TiIrCoGe(100) surface [I-4m2], 3.8 Å film; HISS; work function 3.46 eV
AuAg4Al(010) surface [Cmmm], 12.5 Å film; mBEEF (remark: doubtful); work function 4.33 eV